Simulation summary

Task: estimate the DD-PBE0 on r2SCAN geometries result for an Co atom dissolved interstitially in amorphous As<sub>2</sub>Se<sub>3</sub> (q = +3 e, Fermi level in mid-gap, arithmetic mean over the global-minimum sites of the cells) (remark: not checked against measurements; a learned potential made the glass; charge or spin leaves the guest in some cells; an electronic state is unsure; the guest binds to a flaw of the glass in some cells).
Answer: dissolution energy with respect to a free Co atom -2.58 eV

Task: estimate the PBEsol on HSE06 geometries result for a defect pair of a sulfur dopant on a nitrogen site and an iron dopant on a gallium site in α-GaN (charge 0, spin 2, about Cs symmetry, nucleus: Fe with 3 N at 1.97 to 2.05 Å and 1 S at 2.29 Å, part of the defect and with the most spin) (remark: transition-metal guests' couplings missed their lab check; the orbital term is left out, and may be large).
Answer: isotropic ⁵⁷Fe hyperfine coupling constant A<sub>iso</sub> -5.11 MHz and ⁵⁷Fe dipolar hyperfine parameter A<sub>dip</sub> (A∥ = A<sub>iso</sub> + 2A_dip) 4.93 MHz

Task: estimate the rev-vdW-DF2 result for the elementary step *SiHCl<sub>2</sub> → *SiCl<sub>2</sub> + *H on the Ni/Si-terminated (010) facet of NiSi in the cell setting with b < a < c.
Answer: r(Si···H) of the scissile bond in the transition structure 2.17 Å, magnitude of the imaginary vibrational wavenumber at the saddle point, slab kept rigid 292 cm-1, net atomic Bader charges summed over the adsorbate in the transition state -0.78 e and ZPE correction to the forward barrier -0.06 eV

Q: What does DFT (r2SCAN) give for an O atom (bonded to 3 In and 1 Ga; 3.97 Å from the defect) at an O vacancy (charge +2; the missing O was bonded to 2 In and 1 Ga; nearest metals In at 2.1 Å, In at 2.7 Å, Ga at 3.0 Å, Ga at 3.0 Å and Ga at 3.2 Å) in In-Ga-O in the amorphous phase (In:Ga at. ratio 1:1) (remark: such values missed their lab check; a learned potential made the glass; includes a lasting rearrangement of the glass)?
A: The ¹⁷O QCC (C_Q) is 1.68 MHz and the asymmetry parameter of the nuclear quadrupole interaction is 0.32.